| Formula | Case | Theory | Remark | Result |
|---|---|---|---|---|
| non-crystalline Ga-Zn oxide of metal composition Ga:Zn = 1:5 | Zn atom (neighbours O at 1.97, 2.01 and 2.07 Å; H at 1.62 Å; nearest metal Zn at 2.82 Å; 1.62 Å from the defect) at interstitial H (charge -1; as H on metal; nearest metals Zn at 1.6 Å, Zn at 1.7 Å, Zn at 2.5 Å, Zn at 3.0 Å and Ga at 3.0 Å) | LAK ΔSCF on r²SCAN geometries | not checked against measurements; a learned potential made the glass; usually not the lowest form at this charge; includes a lasting rearrangement of the glass; without the cell's charged background, about 0.2 eV higher per unit of positive charge | core-level Zn 2p binding-energy shift (relative to its element's mean in the defect-free film) 0.06 eV |
| amorphous InGaZnO4 of low density (4.75 g/cm³) | nearest metal to an H on metal at an O vacancy holding one H (charge -1; with two electrons trapped on metals) | LAK ΔSCF on r²SCAN geometries | not checked against measurements; a learned potential made the glass; without the cell's charged background, about 0.2 eV higher per unit of positive charge; some sites may ionize in a larger cell; most sites are probably less stable than at charge +1 | core-level Zn 2p binding-energy shift (relative to its element's mean in the defect-free film, mean over 5 sites where that is Zn) -0.16 eV; core-level Zn 2p binding-energy shift (relative to its element's mean in the defect-free film, lowest of 5 sites where that is Zn) -0.80 eV; core-level Zn 2p binding-energy shift (relative to its element's mean in the defect-free film, highest of 5 sites where that is Zn) 0.27 eV |
| non-crystalline In-Zn oxide of metal composition In:Zn = 1:3 | Zn atom (neighbours O at 1.96, 1.99 and 2.04 Å; H at 1.67 Å; nearest metal Zn at 2.83 Å; 1.67 Å from the defect) at an O vacancy holding two H (charge 0; as two H on metals; the missing O was bonded to 4 Zn; nearest metals Zn at 1.7 Å, Zn at 2.0 Å, Zn at 2.5 Å, Zn at 3.1 Å and Zn at 3.4 Å) | LAK ΔSCF on r²SCAN geometries | not checked against measurements; a learned potential made the glass; includes a lasting rearrangement of the glass | core-level Zn 2p binding-energy shift (relative to its element's mean in the defect-free film) 0.47 eV |
| amorphous In-Ga-Zn oxide (In:Ga:Zn = 3:1:1) | nearest metal to an H on metal at interstitial H (charge -1) | HSE06 ΔSCF on r²SCAN geometries | not checked against measurements; a learned potential made the glass; without the cell's charged background, about 0.2 eV higher per unit of positive charge; some sites include a lasting rearrangement of the glass; most sites probably have a lower form | core-level Zn 2p binding-energy shift (relative to its element's mean in the defect-free film, mean over 11 sites where that is Zn) 0.08 eV; core-level Zn 2p binding-energy shift (relative to its element's mean in the defect-free film, lowest of 11 sites where that is Zn) -0.21 eV; core-level Zn 2p binding-energy shift (relative to its element's mean in the defect-free film, highest of 11 sites where that is Zn) 0.36 eV; core-level Zn 2p binding-energy shift (relative to its element's mean in the defect-free film, mean over the 7 sites where it's bonded to 3 O and 1 H) 0.02 eV; core-level Zn 2p binding-energy shift (relative to its element's mean in the defect-free film, mean over the 4 sites where it's bonded to 4 O and 1 H) 0.19 eV |
| amorphous In-Zn oxide (In:Zn = 2:1) | metal with a share of the trapped electrons at interstitial H (charge -1; with two electrons trapped on metals) | HSE06 ΔSCF on r²SCAN geometries | not checked against measurements; a learned potential made the glass; without the cell's charged background, about 0.2 eV higher per unit of positive charge; most sites may ionize in a larger cell; some sites aren't minima in HSE06; some sites include a lasting rearrangement of the glass; most sites are probably less stable than at charge +1 | core-level Zn 2p binding-energy shift (relative to its element's mean in the defect-free film, mean over 6 sites where that is Zn) -0.14 eV; core-level Zn 2p binding-energy shift (relative to its element's mean in the defect-free film, lowest of 6 sites where that is Zn) -0.62 eV; core-level Zn 2p binding-energy shift (relative to its element's mean in the defect-free film, highest of 6 sites where that is Zn) 0.27 eV |
| amorphous In-Zn oxide (In:Zn = 1:5) | Zn atom (neighbours O at 1.90, 1.94 and 2.01 Å; H at 1.80 Å; nearest metal Zn at 2.83 Å; 1.8 Å from the defect) at an O vacancy holding one H (charge +1; as H on metal; the missing O was bonded to 1 In and 3 Zn; nearest metals In at 2.0 Å, Zn at 2.1 Å, Zn at 2.3 Å, Zn at 3.1 Å and Zn at 3.2 Å) | r²SCAN ΔSCF | not checked against measurements; a learned potential made the glass; without the cell's charged background, about 0.2 eV higher per unit of positive charge | core-level Zn 2p binding-energy shift (relative to its element's mean in the defect-free film) 0.44 eV |
| non-crystalline Ga-Zn oxide of metal composition Ga:Zn = 1:2 | Zn atom (neighbours O at 1.99, 2.00 and 2.02 Å; H at 1.61 Å; nearest metal Zn at 2.70 Å; 1.61 Å from the defect) at interstitial H (charge -1; as H on metal; nearest metals Zn at 1.6 Å, Zn at 1.7 Å, Zn at 2.9 Å, Zn at 3.1 Å and Ga at 3.2 Å) | LAK ΔSCF on r²SCAN geometries | not checked against measurements; a learned potential made the glass; usually not the lowest form at this charge; without the cell's charged background, about 0.2 eV higher per unit of positive charge | core-level Zn 2p binding-energy shift (relative to its element's mean in the defect-free film) 0.06 eV |